DFT results

ωB97M-V/SMD//B3LYP-D4 run on first TS along the Si-N cleavage path for attack of H3PO4 on the silicon nitride model cluster Si(NH2)3-NHSiH3 (solvent: water), 3 further explicit waters, etchant at 1 mol/L, associative path; at this point: Si-O forms finished: WBI(Si–N_leaving) = 0.82, IAO atomic charge at the Si centre = 1.74 e, IAO charge on the leaving N = -1.17 e, Wiberg bond index of the forming Si–O bond = 0.19
ωB97M-V/SMD//B3LYP-D4 run on fifth intermediate in the aqueous cleavage of the Si-N bond of Si(NH2)3-NHSiH3 (a cluster model of silicon nitride) by HF with H3O⁺, 3 further explicit waters, etchant at 1 mol/L, its parts already together, associative path; at this point: adduct finished: WBI(Si–N_leaving) = 0.43, IAO atomic charge at the Si centre = 1.77 e, IAO charge on the leaving N = -0.92 e
ωB97M-V/SMD//B3LYP-D4 run on the second intermediate in the aqueous cleavage of the Si-N bond of Si(NHSiH3)2F-NHSiH3 (a cluster model of silicon nitride) by HF with H3PO4, 3 further explicit waters, etchant at 1 mol/L, its parts already together, associative path; at this point: adduct finished: WBI(Si–N_leaving) = 0.57, IAO atomic charge at the Si centre = 1.86 e, IAO charge on the leaving N = -0.95 e
ωB97M-V/SMD//B3LYP-D4 run on first transition state in the aqueous cleavage of the Si-N bond of Si(OH)2-NH in the ring Si(OH)2NH(SiH2NH)2 (a cluster model of silicon nitride) by acid hydrolysis with H3O⁺, 3 further explicit waters, etchant at 1 mol/L, associative path; at this point: Si-O forms finished: WBI(Si–N_leaving) = 0.51, IAO atomic charge at the Si centre = 1.84 e, IAO charge on the leaving N = -0.95 e, Wiberg bond index of the forming Si–O bond = 0.17
ωB97M-V/SMD//B3LYP-D4 run on third intermediate in the aqueous cleavage of the Si-N bond of Si(NH2)3-N(SiH3)2 (a cluster model of silicon nitride) by water (helped by H2SO4), 3 further explicit waters, etchant at 1 mol/L, its parts already together, associative path; at this point: adduct finished: WBI(Si–N_leaving) = 0.45, IAO atomic charge at the Si centre = 1.74 e, IAO charge on the leaving N = -1.10 e, Si–O Wiberg index for the newly created bond = 0.76
ωB97M-V/SMD//B3LYP-D4 run on SiH2(NH2)-NHSiH3 in water, reactant, before attack at the bond written as a dash finished: WBI(Si–N_leaving) = 0.80, IAO atomic charge at the Si centre = 1.26 e, IAO charge on the leaving N = -1.20 e, E(HOMO) = -9.531 eV, lowest unoccupied molecular orbital (LUMO) energy (state may be diffuse) = 1.018 eV
ωB97M-V/SMD//B3LYP-D4 run on third transition state of H2SO4 attack on the silicon nitride model cluster Si(NH2)2F-NHSiH3 in aqueous solution (Si–N cleavage pathway), 3 further explicit waters, etchant at 1 mol/L, its parts already together, associative path; at this point: H transfer finished: WBI(Si–N_leaving) = 0.87, IAO atomic charge at the Si centre = 1.86 e, IAO charge on the leaving N = -1.17 e
ωB97M-V/SMD//B3LYP-D4 run on third transition state in the aqueous cleavage of the Si-N bond of Si(NH2)3-NH2 (a cluster model of silicon nitride) by H3PO4 with H3O⁺, 3 further explicit waters, etchant at 1 mol/L, its parts already together, associative path; at this point: Si-O forms finished: WBI(Si–N_leaving) = 0.49, IAO atomic charge at the Si centre = 1.72 e, IAO charge on the leaving N = -0.76 e, Wiberg bond index of the forming Si–O bond = 0.20